triclinic barium phosphide (BaP8) (#2) was studied in r2SCAN's bands fitted to HSE06's (with spin-orbit coupling), where its band gap of the bands used, in HSE06 with spin-orbit coupling equals 1.44 eV. monoclinic magnesium zinc telluride (Mg2ZnTe3) (#9) was studied in r2SCAN's bands fitted to HSE06's (with spin-orbit coupling), where its band gap of the bands used, in HSE06 with spin-orbit coupling equals 2.65 eV. Within r2SCAN's bands fitted to HSE06's (with spin-orbit coupling), monoclinic AgGaSSe (#9) is found to have a band gap of the bands used, in HSE06 with spin-orbit coupling of 1.84 eV. MgTe (F-43m) was studied in r2SCAN's bands fitted to HSE06's (with spin-orbit coupling), where its band gap of the bands used, in HSE06 with spin-orbit coupling equals 3.05 eV. Within r2SCAN's bands fitted to HSE06's (with spin-orbit coupling), tetragonal copper magnesium gallium selenide (CuMg2GaSe4) (#121) is found to have a band gap of the bands used, in HSE06 with spin-orbit coupling of 2.17 eV. InGa2Te3 (C2/m) was studied in r2SCAN's bands fitted to HSE06's (with spin-orbit coupling), where its band gap of the bands used, in HSE06 with spin-orbit coupling equals 1.67 eV. tetragonal Al2MgN4Si (#121) was studied in r2SCAN's bands fitted to HSE06's (with spin-orbit coupling), where its band gap of the bands used, in HSE06 with spin-orbit coupling equals 4.49 eV. monoclinic thallium indium sulfide (TlIn5S7) (#11) (temperature: 900, bands: hse06, carriers: holes, doping: 19) was studied in r2SCAN's bands fitted to HSE06's (with spin-orbit coupling), where its band gap of the bands used, in HSE06 with spin-orbit coupling equals 1.22 eV. orthorhombic gallium aluminum nitride (Ga2AlN3) (#36) (temperature: 600, bands: hse06, carriers: holes, doping: 19) was studied in r2SCAN's bands fitted to HSE06's (with spin-orbit coupling), where its band gap of the bands used, in HSE06 with spin-orbit coupling equals 4.02 eV. tetragonal zinc indium gallium telluride (ZnInGaTe4) (#82) was studied in r2SCAN's bands fitted to HSE06's (with spin-orbit coupling), where its band gap of the bands used, in HSE06 with spin-orbit coupling equals 1.52 eV. Within r2SCAN's bands fitted to HSE06's (with spin-orbit coupling), ZrGeTe4 (Cmc21) (temperature: 600, bands: hse06, carriers: holes, doping: 19) is found to have a band gap of the bands used, in HSE06 with spin-orbit coupling of 0.47 eV. Within r2SCAN's bands fitted to HSE06's (with spin-orbit coupling), tetragonal copper beryllium gallium telluride (CuBe2GaTe4) (#82) (temperature: 300, bands: hse06, carriers: holes, doping: 19) is found to have a band gap of the bands used, in HSE06 with spin-orbit coupling of 1.36 eV. tetragonal Cu2GeMgTe4 (#121) was studied in r2SCAN's bands fitted to HSE06's (with spin-orbit coupling), where its band gap of the bands used, in HSE06 with spin-orbit coupling equals 0.71 eV. Within r2SCAN's bands fitted to HSE06's (with spin-orbit coupling), tetragonal cesium zinc phosphide (CsZn4P3) (#123) is found to have a band gap of the bands used, in HSE06 with spin-orbit coupling of 0.87 eV. Within r2SCAN's bands fitted to HSE06's (with spin-orbit coupling), Mg2GeS4 (Pnma) is found to have a band gap of the bands used, in HSE06 with spin-orbit coupling of 3.47 eV. orthorhombic rubidium antimonide (RbSb) (#19) was studied in r2SCAN's bands fitted to HSE06's (with spin-orbit coupling), where its band gap of the bands used, in HSE06 with spin-orbit coupling equals 1.04 eV. Within r2SCAN's bands fitted to HSE06's (with spin-orbit coupling), rhombohedral Bi2Te3 (temperature: 600, bands: hse06, carriers: holes, doping: 19) is found to have a band gap of the bands used, in HSE06 with spin-orbit coupling of 0.16 eV. tetragonal ordered Ga0.5Al0.5Sb (#122) was studied in r2SCAN's bands fitted to HSE06's (with spin-orbit coupling), where its band gap of the bands used, in HSE06 with spin-orbit coupling equals 1.23 eV. tetragonal cadmium indium aluminum telluride (CdInAlTe4) (#82) was studied in r2SCAN's bands fitted to HSE06's (with spin-orbit coupling), where its band gap of the bands used, in HSE06 with spin-orbit coupling equals 1.74 eV. Mg2Ge2As3P (C2) was studied in r2SCAN's bands fitted to HSE06's (with spin-orbit coupling), where its band gap of the bands used, in HSE06 with spin-orbit coupling equals 1.77 eV. orthorhombic CdN2Si (#33) was studied in r2SCAN's bands fitted to HSE06's (with spin-orbit coupling), where its band gap of the bands used, in HSE06 with spin-orbit coupling equals 2.81 eV. Within r2SCAN's bands fitted to HSE06's (with spin-orbit coupling), NaNbSe2 (P63/mmc) is found to have a band gap of the bands used, in HSE06 with spin-orbit coupling of 0.99 eV. Mg2SeS (R-3m) (temperature: 900, bands: hse06, carriers: electrons, doping: 19) was studied in r2SCAN's bands fitted to HSE06's (with spin-orbit coupling), where its band gap of the bands used, in HSE06 with spin-orbit coupling equals 2.77 eV. Within r2SCAN's bands fitted to HSE06's (with spin-orbit coupling), cubic ordered In0.125Al0.875As (#216) is found to have a band gap of the bands used, in HSE06 with spin-orbit coupling of 1.96 eV. cubic CaPo (#225) was studied in r2SCAN's bands fitted to HSE06's (with spin-orbit coupling), where its band gap of the bands used, in HSE06 with spin-orbit coupling equals 1.26 eV. MgZnS2 (Pna21) (temperature: 300, bands: hse06, carriers: holes, doping: 19) was studied in r2SCAN's bands fitted to HSE06's (with spin-orbit coupling), where its band gap of the bands used, in HSE06 with spin-orbit coupling equals 4.05 eV. Within r2SCAN's bands fitted to HSE06's (with spin-orbit coupling), Cd3Te2Se (Imm2) (temperature: 600, bands: hse06, carriers: holes, doping: 19) is found to have a band gap of the bands used, in HSE06 with spin-orbit coupling of 1.19 eV. monoclinic AgAlSSe (#9) was studied in r2SCAN's bands fitted to HSE06's (with spin-orbit coupling), where its band gap of the bands used, in HSE06 with spin-orbit coupling equals 2.70 eV. Within r2SCAN's bands fitted to HSE06's (with spin-orbit coupling), tetragonal ordered Mg0.5Zn0.5Te (#122) (temperature: 900, bands: hse06, carriers: electrons, doping: 19) is found to have a band gap of the bands used, in HSE06 with spin-orbit coupling of 2.52 eV. Within r2SCAN's bands fitted to HSE06's (with spin-orbit coupling), monoclinic cadmium beryllium telluride (CdBe2Te3) (#9) is found to have a band gap of the bands used, in HSE06 with spin-orbit coupling of 2.41 eV. Within r2SCAN's bands fitted to HSE06's (with spin-orbit coupling), tetragonal As2Ga4GeSe (#121) is found to have a band gap of the bands used, in HSE06 with spin-orbit coupling of 1.29 eV. Within r2SCAN's bands fitted to HSE06's (with spin-orbit coupling), tetragonal Cu2SiTe4Zn (#82) is found to have a band gap of the bands used, in HSE06 with spin-orbit coupling of 1.27 eV.